Computed values

1. Na2S2Se2SiZn (space group Fmm2), (010) in-plane biaxial strain of +2.4%, no out-of-plane cell relaxation: SCAN0 calculated VBM–CBM gap 2.92 eV
2. GeMg6O8 (space group Fm-3m), -4.5% isotropic strain within the (001) plane: DFT (LDA) calculated VBM–CBM gap 4.58 eV
3. BaS4W (space group I4_1/amd): RS-DDH calculated VBM–CBM gap 2.91 eV
4. Au2C2N2OS (space group Pm), +2% isotropic strain within the (001) plane: r2SCAN+D3(BJ) calculated VBM–CBM gap 1.97 eV